| compound | space group | system | functional | net spin moment of the cell [μB] | largest spin moment on one atom [μB] |
|---|---|---|---|---|---|
| RbHg2F5 | Immm | Cu substituting for Hg, 1 in 10 | r2SCAN+D3(BJ)-ATM | 1 | 0.770 |